Computed values

Q: What does HSE06 give for ordered CaIn2As1.5P0.5 (P3m1, No. 156)?
A: The calculated least direct gap is 0.75 eV.

Q: What does Boltzmann equation in the hybrid HSE06 give for WOF2 (I4/m, No. 87) (temperature: 300) (remark: without scattering by spins)?
A: The mean lattice thermal conductivity at 300 K by the Boltzmann equation in HSE06 is 11.21 W/(m K), the lattice thermal conductivity in its worst direction at 300 K by the Boltzmann equation in HSE06 is 8.47 W/(m K) and the ratio of the best direction's lattice thermal conductivity to the worst's at 300 K by the Boltzmann equation in HSE06 is 1.97.

Q: What does r2SCAN give for ZrH3 (Pm-3n, No. 223)?
A: The density is 5.48 g/cm³, the energy above competing phases is 72 meV/atom, the cohesive energy is 3.58 eV/atom and the states at Fermi level is 0.21 per eV per atom.

Q: What does r2SCAN+rVV10 give for Hg2PoSe (Pmmn, No. 59)?
A: The formation energy is 0.01 eV per atom.

Task: estimate the DD-r2SCANH result for BeCN2 (I-42d, No. 122).
Answer: excess of the least direct gap over the band gap by DD-r2SCANH 0.06 eV

Q: What does r2SCAN give for ordered CaSn0.5Si0.5O2I (P-1, No. 2)?
A: The shear modulus is 13 GPa and the Young's modulus is 34 GPa.

Q: What does r2SCAN give for IrTe2 (C2/m, No. 12)?
A: The ratio of the second-greatest to the greatest of the three principal plasma energies is 0.95, the share of sunlight that a flat surface absorbs is 52 %, the plasmonic quality −ε1/ε2 at 1550 nm is 0.00, the reflectance at 1550 nm is 49 % and the contrast of the reflectance between polarisations at 1550 nm is 22 points.

Q: What does r2SCAN+rVV10 give for NiSnO3 (R-3, No. 148)?
A: The magnetic moment is 0.00 μB per atom.

Q: What does r2SCAN give for CsCl-type LiAg (Pm-3m, No. 221)?
A: The density is 6.14 g/cm³, the energy above competing phases is 11 meV/atom, the cohesive energy is 2.38 eV/atom and the states at Fermi level is 0.28 per eV per atom.
Experimentally, it has a density of 5.99 g/cm³ (CsCl type).

Q: What does Ziman's formula (on r2SCAN's electron-phonon coupling, with PBEsol's spin-orbit correction) give for Ta2BC (Cmcm, No. 63) (spin-orbit: if heavy)?
A: The rise of the phonon-limited resistivity with temperature at 300 K in r2SCAN, with any correction for spin-orbit coupling is 0.394 % per K.

Q: What does r2SCAN give for Pb2SnTa4O13 (Cm, No. 8) (temperature: 300)?
A: The lattice thermal conductivity in its best direction at 300 K by the Boltzmann equation in r2SCAN is 1.38 W/(m K), the mean lattice thermal conductivity with one isotope of each element at 300 K by the Boltzmann equation in r2SCAN is 1.22 W/(m K), the share of the heat-carrying phonons' scattering that is by four-phonon collisions at 300 K by the Boltzmann equation in r2SCAN is 24.3 %, the free path beyond which half of the heat is carried at 300 K by the Boltzmann equation in r2SCAN is 1.5 nm, the lattice thermal conductivity along a at 300 K by the Boltzmann equation in r2SCAN is 1.37 W/(m K) and the lattice thermal conductivity along b at 300 K by the Boltzmann equation in r2SCAN is 1.21 W/(m K).

Q: What does r2SCAN+rVV10 give for a WB2S4(0001) slab (P3, No. 143)?
A: The surface energy is 0.14 J/m².

Task: estimate the r2SCAN result for Nd4Cd15S21 (Cm, No. 8).
Answer: formation energy -1.18 eV per atom

Q: What does r2SCAN give for ScHfZnGa3Al10 (P4mm, No. 99)?
A: The phonon-limited resistivity at 300 K is 19.3 μΩ cm.

Q: What does r2SCAN+U give for NiVO3 (P-1, No. 2)?
A: The bulk modulus is 198 GPa.

Task: estimate the r2SCAN result for an ErNi2P2(1 1 6) slab (I4/mmm, No. 139) (spin-paired calculation).
Answer: work function 3.94 eV